With r²SCAN, we obtain for perovskite-type ScRh3B a C11 of 419 GPa, a C12 of 111 GPa and a C44 of 79.6 GPa.